Computed values

With hybrid DFT (HSE06), we obtain for P on N's site next to interstitial F in wurtzite GaN in P63mc (charge 0, spin 1/2, about Cs symmetry, nucleus: Ga with 4 N at 1.96 to 1.98 Å, 3.18 Å from the atom with the most spin) (remark: this charge is never the stable one; rough, as it's sensitive to the k-mesh; the isotropic part lacks core polarization) a gallium-69 contact hyperfine constant of -7.75 MHz and an axial hyperfine coupling constant b of ⁶⁹Ga (with A∥ = a + 2b) of 0.44 MHz.
With harmonic transition-state theory on r2SCAN+rVV10//rev-vdW-DF2, we obtain for SiI3N(C(CH3)(NCH3))(CH3)* → Me-amd* + SiI3* on the Si-terminated CoSi2(111) surface (Me-amd: N,N'-dimethylacetamidinate) (remark: the same calculation in rev-vdW-DF2 missed its lab check on barriers; a lower, chelated state may have been missed; only an estimate, as no saddle converged) a log10 kf(200 °C) in s⁻¹ of 6.3, a log10 kf(300 °C) in s⁻¹ of 7.4 and a log10 kf(400 °C) in s⁻¹ of 8.2.